compound & space group & case & theory & remark & surface energy γ [J/m^2] \\
\hline
(010)-oriented Pb$_3$S$_2$Se surface & No. 11 & 8.4 Å film & HSE06 & doubtful: it includes the strain energy of another functional's geometry & 0.23 \\
(010)-oriented ordered CdSe$_{0.6}$Te$_{0.4}$ surface & No. 160 & 8.8 Å film & HSE06 & - & 0.24 \\
(11$\bar{2}$0)-oriented ZrTiNi$_2$Ge$_2$ surface & No. 160 & 4.0 Å film & N12 & doubtful: it includes the strain energy of another functional's geometry & 2.05 \\
(11$\bar{2}$0)-oriented SrAs surface & No. 187 & 7.2 Å film & optB88-vdW & doubtful: it includes the strain energy of another functional's geometry & 0.97 \\
(100)-oriented Au$_2$Ag surface & No. 63 & 6.1 Å film & r2SCAN+D3(BJ) & - & 1.45 \\
YMnSiN & P4/nmm & (100) surface, 5.4 Å film & PBEsol & - & 2.08 \\
NbCoP & Pnma & (100) surface, 12.1 Å film & MACE-MPA-0 (machine-learned potential) & - & 2.58 \\
(10$\bar{1}$0)-oriented Co$_2$Ni$_2$Cu surface & No. 164 & 8.5 Å film & optPBE-vdW & doubtful: it includes the strain energy of another functional's geometry & 2.45 \\
(11$\bar{2}$0)-oriented AgCu$_3$Ni$_2$Sn$_2$ surface & No. 166 & 8.6 Å film & PBEsol & - & 1.10 \\
(010)-oriented Sc$_6$Zn$_5$Si surface & No. 65 & 7.0 Å film & r2SCAN & - & 1.45 \\
(001)-oriented FePdSb$_4$ surface & No. 14 & 12.8 Å film & optB88-vdW & doubtful: it includes the strain energy of another functional's geometry & 0.79 \\
(100)-oriented Cs$_2$Tl$_3$Cl$_5$ surface & No. 12 & 20.0 Å film & OFR2 & doubtful: it includes the strain energy of another functional's geometry & 0.21 \\
Li₂UTe₃ (010) & C2/m, #12 & 19.1-Å-thick slab & PET-OMat-S+D3(BJ) (machine-learned potential) & - & 1.02 \\
(11$\bar{2}$0)-oriented Mo$_4$GaGeC$_2$ surface & No. 187 & 7.7 Å film & PBEsol & - & 2.40 \\
(100)-oriented B$_5$As$_3$Sb$_2$ surface & No. 5 & 11.7 Å film & r2SCAN & - & 1.68 \\
(010)-oriented K$_2$N$_2$F surface & No. 12 & 5.7 Å film & PBEsol & - & 0.28 \\